{"formula": "layered hexagonal Ga0.75Sc0.25N alloyed with Y (2.08% of the cation sublattice), flat layers imposed", "case": "stress-free, Ga35Sc12YN48 SQS supercell, one configuration", "xc": "HSE06 on r2SCAN+rVV10 geometries", "remark": "not checked against measurements", "highest occupied level relative to that of the wurtzite phase, aligned at the anions [eV]": 0.82, "lowest unoccupied level relative to that of the wurtzite phase, aligned at the anions [eV]": -0.09}